Simulation summary

Task: estimate the r2SCAN meta-GGA result for SrNb2O6 (space group P4/mmm) (+2.25% biaxial strain in the (001) plane, other dimensions held) (remark: doubtful).
Answer: direction-averaged hole mass mh (harmonic mean) 1.512 m_0